DFT results

We ran harmonic transition-state theory on RPBE//rev-vdW-DF2 on the reaction PH* → H* + P* on Ni/Si-terminated NiSi(010) (axes b < a < c) and found that its log10 of the forward rate coefficient in s⁻¹ at 200 °C is 11.8, its log10 of the forward rate coefficient in s⁻¹ at 300 °C is 12.0, its log10 of the forward rate coefficient in s⁻¹ at 400 °C is 12.2 and its log10 of the reverse rate constant in s⁻¹ at 300 °C, per site at unit coverages is 8.4.

We ran harmonic transition-state theory on r2SCAN+rVV10//rev-vdW-DF2 on the reaction Mo(PhEt)2* → Mo(cyclo[C(CHCH3)CHCHCHCHCH])(PhEt)* + H* on Mo(110) precovered with 9.1 NH per nm² (1.75 nm² cell, PhEt: ethylbenzene) (remark: the same calculation in rev-vdW-DF2 missed its lab check on clean surfaces' barriers; the program warned about an electronic state; the layer rearranges into a higher form than its reference, and a lower one may exist; may be too fast, as any rise to the separated fragments isn't counted) and found that its log10 of the forward rate coefficient in s⁻¹ at 200 °C is 11.3, its log10 of the forward rate coefficient in s⁻¹ at 300 °C is 11.5 and its log10 of the forward rate coefficient in s⁻¹ at 400 °C is 11.6.

When the reaction CH2C(CH)O* → CH2C(C)O* + H* on Ru(10-11) is calculated with harmonic transition-state theory on RPBE//rev-vdW-DF2, the log10 of the forward rate coefficient in s⁻¹ at 200 °C is 10.4, the log10 of the forward rate coefficient in s⁻¹ at 300 °C is 11.0, the log10 of the forward rate coefficient in s⁻¹ at 400 °C is 11.4 and the log10 of the reverse rate constant in s⁻¹ at 300 °C, per site at unit coverages is 6.6.

We ran harmonic transition-state theory on r2SCAN+rVV10//rev-vdW-DF2 on the splitting of an adsorbed H2O2 molecule into 2 OH adspecies on Rh(111) (remark: the same calculation in rev-vdW-DF2 missed its lab check on barriers; the saddle is mainly another motion than the bond's breaking; the slab's lower magnetic state isn't used) and found that its log10 of the forward rate coefficient in s⁻¹ at 200 °C is 12.0, its log10 of the forward rate coefficient in s⁻¹ at 300 °C is 12.0, its log10 of the forward rate coefficient in s⁻¹ at 400 °C is 12.1, its log10 of the reverse rate constant in s⁻¹ at 300 °C, per site at unit coverages is -15.2 and its log10 γ at 300 °C, γ = reaction probability per gas-surface collision is 0.0.

We ran harmonic transition-state theory on optB88-vdW//rev-vdW-DF2 on AlHCl(a) → AlCl(a) + H(a) on the Cu(111) facet (remark: the same calculation in rev-vdW-DF2 missed its lab check on barriers) and found that its log10 of the forward rate coefficient in s⁻¹ at 200 °C is 12.6, its log10 of the forward rate coefficient in s⁻¹ at 300 °C is 12.7, its log10 of the forward rate coefficient in s⁻¹ at 400 °C is 12.7 and its log10 of the reverse rate constant in s⁻¹ at 300 °C, per site at unit coverages is 10.8.

We ran harmonic transition-state theory on optB88-vdW//rev-vdW-DF2 on the dissociation of adsorbed CH3CCH3 into adsorbed CH3CCH2 and adsorbed H on the Si-terminated (021) surface of C49-TiSi2 (indexed with a < c < b) (remark: the same calculation in rev-vdW-DF2 missed its lab check on barriers) and found that its log10 of the forward rate coefficient in s⁻¹ at 200 °C is 8.4, its log10 of the forward rate coefficient in s⁻¹ at 300 °C is 9.2, its log10 of the forward rate coefficient in s⁻¹ at 400 °C is 9.8 and its log10 of the reverse rate constant in s⁻¹ at 300 °C, per site at unit coverages is 6.1.

When the reaction HCl* → Cl* + H* on Al-terminated γ-TiAl(110) is calculated with harmonic transition-state theory on RPBE//rev-vdW-DF2, the log10 of the forward rate coefficient in s⁻¹ at 200 °C is 10.7, the log10 of the forward rate coefficient in s⁻¹ at 300 °C is 10.9, the log10 of the forward rate coefficient in s⁻¹ at 400 °C is 11.1, the log10 of the reverse rate constant in s⁻¹ at 300 °C, per site at unit coverages is -0.1 and the log10 γ at 300 °C, γ = reaction probability per gas-surface collision is -2.9.

We ran harmonic transition-state theory on rev-vdW-DF2 on H atom transfer from adsorbed CH3NH2 to the Si-terminated Mo3Si(110) surface, leaving CH2NH2* (remark: this method missed its lab check on barriers) and found that its log10 of the forward rate coefficient in s⁻¹ at 200 °C is -1.4, its log10 of the forward rate coefficient in s⁻¹ at 300 °C is 1.0, its log10 of the forward rate coefficient in s⁻¹ at 400 °C is 2.7, its log10 of the reverse rate constant in s⁻¹ at 300 °C, per site at unit coverages is 4.1 and its log10 γ at 300 °C, γ = reaction probability per gas-surface collision is -5.5.